an O vacancy with added SH near the interface of amorphous SiO₂ on amorphous InGaZnO₄ (depth in a-InGaZnO₄ = 1.3 Å, relative to interface 1) was studied in r2SCAN meta-GGA (remark: one site in one model; a metastable level in HSE06; the glass itself may hold the carrier; the passivant doesn't stay bonded at the defect; includes a wider rearrangement of the stack; the same calculation in HSE06 missed its lab check), where its (+3/+2) charge transition level above the a-InGaZnO₄ VBM equals 1.45 eV and its (+2/+1) charge transition level above the a-InGaZnO₄ VBM equals 0.13 eV.
Within TASK, Fe replacing Ga near the interface of an amorphous HfO₂ layer on amorphous InGaZnO₄ (depth in a-InGaZnO₄ = 2.9 Å, relative to interface 1) (remark: one site in one model) is found to have a (+1/0) charge transition level above the a-InGaZnO₄ VBM of 0.62 eV.
Within r2SCAN meta-GGA, Zn replacing Al near the interface of an amorphous Al₂O₃ layer on amorphous InGaZnO₄ (a-Al₂O₃ side, 0.9 Å from interface 1, site with 4 O nearest neighbors) (remark: one site in one model; one charge is only metastable; the glass itself may hold the carrier; includes a wider rearrangement of the stack; not converged with the cell's size; the same calculation in HSE06 missed its lab check) is found to have a (0/-1) charge transition level above the a-InGaZnO₄ VBM of 0.28 eV.